Computed values

We ran r²SCAN+D3(BJ) on Ga7AlP2As6 (space group R3) (+2.4% biaxial strain in the (0001) plane) and found that its energy relative to the unstrained cell is 11.32 meV/atom and its mean in-plane stress, positive in tension is 3.747 GPa.
When α-La$_2$S$_3$ (+1% biaxial strain in the (001) plane) is calculated with PET-OMat-S (machine-learned potential), the energy relative to the unstrained cell is 1.791 meV/atom and the mean in-plane stress, positive in tension is 1.128 GPa.
When GeSSe (space group Cc) (-3% uniaxial strain along [001]) is calculated with DFT (PBE), the energy relative to the unstrained cell is 3.098 meV/atom and the uniaxial stress, positive in tension is -1.092 GPa.
When FeCoNi$_2$ (space group Pmm2) (+2.4% biaxial strain in the (010) plane, other dimensions held) is calculated with PET-OMat-S (machine-learned potential), the energy relative to the unstrained cell is 15.08 meV/atom and the mean in-plane stress, positive in tension is 8.809 GPa.
We ran PET-MAD-S 1.6 (machine-learned potential) on BaCaGa2Bi2 (space group P2/m) (-1.2% uniaxial strain along [100]) and found that its energy relative to the unstrained cell is 0.616 meV/atom and its uniaxial stress, positive in tension is -0.523 GPa.
When an isolated sheet of ordered GeTe$_{0.75}$S$_{0.25}$ (+2.4% biaxial strain in its plane) is calculated with PET-OMat-S (machine-learned potential), the energy relative to the unstrained cell is 6.723 meV/atom and the mean in-plane stress, positive in tension is 0.910 N/m.
When LuBa$_2$Cu$_3$O$_6$ (space group P4/mmm) (+2.4% uniaxial strain along [001], other dimensions held) is calculated with PET-OMat-S (machine-learned potential), the energy relative to the unstrained cell is 2.762 meV/atom and the uniaxial stress, positive in tension is 2.398 GPa.
When rock-salt ScN (space group Fm-3m) (+3.6% biaxial strain in the (001) plane, other dimensions held) is calculated with LAK, the energy relative to the unstrained cell is 36.58 meV/atom and the mean in-plane stress, positive in tension is 14.15 GPa.
When beta-Y$_2$Si$_2$O$_7$ (space group C2/m) (-0.8% biaxial strain in the (100) plane) is calculated with DFT (PBE), the energy relative to the unstrained cell is 1.174 meV/atom and the mean in-plane stress, positive in tension is -1.546 GPa.
When ScAlO$_3$ perovskite (space group Pnma) (+0.75% biaxial strain in the (010) plane) is calculated with DFT (PBEsol), the energy relative to the unstrained cell is 1.225 meV/atom and the mean in-plane stress, positive in tension is 3.074 GPa.
We ran DFT (PBEsol) on an isolated sheet of Ge$_2$PBr (+1% biaxial strain in its plane) and found that its energy relative to the unstrained cell is 1.073 meV/atom and its mean in-plane stress, positive in tension is 0.875 N/m.
We ran MACE-MPA-0 (machine-learned potential) on ordered ZnSe$_{0.5}$Te$_{0.5}$ (space group P2) (-1.2% biaxial strain in the (100) plane) and found that its energy relative to the unstrained cell is 2.247 meV/atom and its mean in-plane stress, positive in tension is -1.264 GPa.
When W2Mo2SeS7 (space group Cm) (+2% biaxial strain in the (100) plane) is calculated with PET-OMat-S+D3(BJ) (machine-learned potential), the energy relative to the unstrained cell is 11.15 meV/atom and the mean in-plane stress, positive in tension is 4.919 GPa.
When Ir$_3$Co$_5$ (space group Fmm2) (-1.2% biaxial strain in the (100) plane) is calculated with SevenNet-0 (machine-learned potential), the energy relative to the unstrained cell is 3.131 meV/atom and the mean in-plane stress, positive in tension is -3.428 GPa.
We ran rSCAN on Ba$_2$Si (space group Fm-3m) (+0.75% biaxial strain in the (001) plane) and found that its energy relative to the unstrained cell is 0.825 meV/atom and its mean in-plane stress, positive in tension is 0.411 GPa.
When Ba$_2$SnTiO$_6$ (space group Amm2) (+1% biaxial strain in the (001) plane, other dimensions held) is calculated with PET-MAD-S 1.6 (machine-learned potential), the energy relative to the unstrained cell is 2.956 meV/atom and the mean in-plane stress, positive in tension is 3.392 GPa.